formula, symmetry, case, method, remark, emission linewidth at 0 K for electron capture by the +2 charge state [eV]
bixbyite In2O3, Ia-3, "N on O's site next to a vacancy of O, net spin 1 μB at charge +2 and 0 μB at charge +1, in a metastable form at charge +2", hybrid DFT (HSE06), one charge is never the lowest (negative U); such values missed their lab check, 0.46